{"formula": "HgNiAsO4", "sg": "P-1, no. 2", "xc": "r2SCAN+U", "density [g/cm³]": 6.57, "energy above competing phases [meV/atom]": -4}